Computed values

With PET-MAD-S 1.6 (machine-learned potential), we obtain for PdAu4In (C2/m, monoclinic) (remark: without LO-TO splitting) a maximum zone-center phonon frequency (no LO-TO splitting) of 144 cm^-1.

Calculations on CaRuNiSi2 (I-4m2) with DFT-PBEsol (remark: without LO-TO splitting) yield a maximum zone-center phonon frequency (no LO-TO splitting) of 410 cm^-1.

Calculations on MgInVCl6 (P312, trigonal) with PET-OMat-S (machine-learned potential) (remark: without LO-TO splitting) yield a maximum zone-center phonon frequency (no LO-TO splitting) of 316 cm^-1.

Calculations on Fe3Co2Pt (P-3m1) with SevenNet-l3i5 (machine-learned potential) (remark: without LO-TO splitting) yield a maximum zone-center phonon frequency (no LO-TO splitting) of 296 cm^-1.

With MACE-MPA-0 (machine-learned potential), we obtain for VIr2Al8 (Immm, orthorhombic) (remark: without LO-TO splitting) a maximum zone-center phonon frequency (no LO-TO splitting) of 376 cm^-1.

Calculations on Ga2S2Te (R-3m, rhombohedral) with rVV10 (remark: without LO-TO splitting) yield a maximum zone-center phonon frequency (no LO-TO splitting) of 296 cm^-1.

Calculations on MgLaAg2 (P63/mmc) with DFT-PBEsol (remark: without LO-TO splitting) yield a maximum zone-center phonon frequency (no LO-TO splitting) of 227 cm^-1.

With DFT-PBEsol, we obtain for Sc5HfZn6 (Cmmm, orthorhombic) (remark: without LO-TO splitting) a maximum zone-center phonon frequency (no LO-TO splitting) of 243 cm^-1.

With DFT-PBEsol, we obtain for Ni2AlP (P2_1/c, monoclinic) (remark: without LO-TO splitting) a maximum zone-center phonon frequency (no LO-TO splitting) of 417 cm^-1.

Calculations on BaSr2Cu (R-3m, rhombohedral) with SevenNet-l3i5 (machine-learned potential) (remark: without LO-TO splitting) yield a maximum zone-center phonon frequency (no LO-TO splitting) of 95 cm^-1.

Calculations on ordered Zr0.8Ti0.2C (I4/mmm, tetragonal) with DFT-PBEsol (remark: without LO-TO splitting) yield a maximum zone-center phonon frequency (no LO-TO splitting) of 698 cm^-1.

Calculations on Ag9Cu (P4/m) with EAM (force field) (remark: without LO-TO splitting) yield a maximum zone-center phonon frequency (no LO-TO splitting) of 171 cm^-1.

Calculations on Ca2MgSbBi (Cmc21) with PET-OMat-S+D3(BJ) (machine-learned potential) (remark: without LO-TO splitting) yield a maximum zone-center phonon frequency (no LO-TO splitting) of 264 cm^-1.

Calculations on NbRu5Si4 (P4/mmm, tetragonal) with DFT-PBEsol (remark: without LO-TO splitting) yield a maximum zone-center phonon frequency (no LO-TO splitting) of 458 cm^-1.

With DFT-PBEsol, we obtain for Nb2Te3 (P2_1/m, monoclinic) (remark: without LO-TO splitting) a maximum zone-center phonon frequency (no LO-TO splitting) of 265 cm^-1.

Calculations on CaLa2ThN4 (I4/mmm, tetragonal) with PET-OMat-S (machine-learned potential) (remark: without LO-TO splitting) yield a maximum zone-center phonon frequency (no LO-TO splitting) of 417 cm^-1.

With PET-OMat-S (machine-learned potential), we obtain for Co2PtTe6 (P-31m, trigonal) (remark: without LO-TO splitting) a maximum zone-center phonon frequency (no LO-TO splitting) of 220 cm^-1.

With DFT (LDA), we obtain for Co2GaGe2 (P-3m1) (remark: without LO-TO splitting) a maximum zone-center phonon frequency (no LO-TO splitting) of 309 cm^-1.

Calculations on HfFePtAl (F-43m, cubic) with MACE-MPA-0 (machine-learned potential) (remark: without LO-TO splitting) yield a maximum zone-center phonon frequency (no LO-TO splitting) of 254 cm^-1.

Calculations on V2Mo5 (C2/m, monoclinic) with MACE-MPA-0 (machine-learned potential) (remark: without LO-TO splitting) yield a maximum zone-center phonon frequency (no LO-TO splitting) of 279 cm^-1.

Calculations on ordered In0.8Al0.2P0.4Sb0.6 (Imm2, orthorhombic) with DFT-PBEsol (remark: without LO-TO splitting) yield a maximum zone-center phonon frequency (no LO-TO splitting) of 338 cm^-1.

Calculations on CrIr2 (P-62m, hexagonal) with DFT-PBEsol (remark: without LO-TO splitting) yield a maximum zone-center phonon frequency (no LO-TO splitting) of 335 cm^-1.

With DFT-PBEsol, we obtain for Y2Sc2Ge2N (I4/mmm) (remark: without LO-TO splitting) a maximum zone-center phonon frequency (no LO-TO splitting) of 539 cm^-1.

With DFT-PBEsol, we obtain for ordered CdS0.2Se0.6Te0.2 (R3m, rhombohedral) (remark: without LO-TO splitting) a maximum zone-center phonon frequency (no LO-TO splitting) of 270 cm^-1.

With MACE-MPA-0 (machine-learned potential), we obtain for Ti3MoC4 (R-3m, rhombohedral) (remark: without LO-TO splitting) a maximum zone-center phonon frequency (no LO-TO splitting) of 702 cm^-1.

With DFT-PBEsol, we obtain for LiCrSe2 (R-3m) (remark: without LO-TO splitting) a maximum zone-center phonon frequency (no LO-TO splitting) of 279 cm^-1.

Calculations on Ti6NO2 (P-31m, trigonal) with MACE-MPA-0 (machine-learned potential) (remark: without LO-TO splitting) yield a maximum zone-center phonon frequency (no LO-TO splitting) of 486 cm^-1.

With PET-MAD-S 1.6 (machine-learned potential), we obtain for MgZr2Mo (P4/mmm, tetragonal) (remark: without LO-TO splitting) a maximum zone-center phonon frequency (no LO-TO splitting) of 227 cm^-1.

With PET-OMAD-S (machine-learned potential), we obtain for WPt2Ge3 (Pmc2_1, orthorhombic) (remark: without LO-TO splitting) a maximum zone-center phonon frequency (no LO-TO splitting) of 269 cm^-1.

Calculations on MgAg2SiTe4 (I-42m, tetragonal) with DFT-PBEsol (remark: without LO-TO splitting) yield a maximum zone-center phonon frequency (no LO-TO splitting) of 348 cm^-1.

Calculations on La3Co3Sb (P6_3/m, hexagonal) with DFT-PBEsol (remark: without LO-TO splitting) yield a maximum zone-center phonon frequency (no LO-TO splitting) of 266 cm^-1.

With SevenNet-0 (machine-learned potential), we obtain for Ru2CoNi2Al3 (R3m, rhombohedral) (remark: without LO-TO splitting) a maximum zone-center phonon frequency (no LO-TO splitting) of 311 cm^-1.